DFT results

Calculations on CsYI₃ (P6₃/mmc, #194) with r2SCAN+rVV10 yield a volume of 42.4 Å³/atom.
Calculations on La2Bi3Te3I9 (Cm) with HSE06+D3 yield a volume of 38.9 Å³/atom.
With DFT (r2SCAN), we obtain for Ti₅Ru₆Sb₃ (R3m, #160) a volume of 16.6 Å³/atom.
With r2SCAN+D4, we obtain for Ge5Te4Se (R3m) a volume of 27.0 Å³/atom.